S-decorated Σ5 (210)[001] symmetric tilt grain boundary in bcc Mo, 1.13 at/nm² of solute by DFT (PBEsol) (remark: the same calculation in r2SCAN missed its lab check) → segregation energy from its most stable site in bulk Mo (negative if bound) (most stable site) -2.45 eV